Formula  Symmetry  Theory  Magnetic moment per atom [μ_B/atom]
potassium plutonium oxide K3Pu2O7  I4/mmm  r²SCAN  0.00
Co1 Cs1 O8 Se2  P-1  r2SCAN+U  0.33
Hf3Co4Zn  R-3m  r²SCAN  0.27
K1 Mn1 O8 S2  P-1  r2SCAN+U  0.33
Co-Ir-Ga compound CoIr6Ga5  Immm  r²SCAN  0.21
copper platinum bromide Cu2PtBr5  P1  r2SCAN+rVV10  0.00
calcium palladium fluoride CaPd2F11  I4/mcm  r²SCAN  0.07
V-Fe-Rh compound VFe3Rh4  Pmma  r²SCAN  1.42
rubidium plutonium chloride Rb3PuCl6  P2_1/c  r2SCAN+U  0.50
La-Pb compound La5Pb4  Pnma  r²SCAN  0.08
copper cobalt oxide Cu2CoO3  Pmmn  r2SCAN+U  0.00
thallium zinc vanadium fluoride Tl3Zn2VF9  P-3m1  r2SCAN+U  0.20
C10H14CoN8O2  C2/m  r2SCAN+rVV10  0.00
La-Mg-Co compound LaMg3Co  P2_1/m  r²SCAN  0.00
Sc-Zn compound Sc8Zn  I4/mmm  r²SCAN  0.32
La-Ni-Rh compound La3NiRh8  R-3m  r²SCAN  0.00
C13H12Cl2FeN3O3  P-1  r2SCAN+rVV10  0.00
C1 Cu1 Na2 O7 S1  P2_1/m  r²SCAN  0.08
Zr3Ti2Bi3  P63/mcm  r²SCAN  0.17
barium titanium selenide BaTi12Se16  P-1  r²SCAN  0.00
Ag1 Cl2 Se6  P-1  r2SCAN+rVV10  0.00
rubidium calcium iridium oxide Rb2CaIrO6  Fm-3m  r²SCAN  0.09
Gd5Sn3O  I4/mcm  r²SCAN  4.22
Mn-Fe-Ru-Ga compound MnFeRu4Ga2  P4/mmm  r²SCAN  0.00
rubidium sodium copper fluoride RbNaCu2F6  P4/mmm  r²SCAN  0.20
silver aluminum tin telluride Ag2AlSnTe4  I-4  r2SCAN+rVV10  0.03
platinum gold chloride PtAuCl4  P-1  r2SCAN+rVV10  0.00
Ba-La-Ru compound BaLa3Ru  Amm2  r²SCAN  0.10
Cs2BaPu2O7  I4/mmm  r2SCAN+U  0.00
Mg1 Mn1 O6 Si2  Pbca  r2SCAN+U  0.00
Cl2 Cr1 F1 In1  P4/mmm  r2SCAN+U  0.00
Ti-Ni-Pt compound Ti3NiPt2  Cmmm  r²SCAN  0.00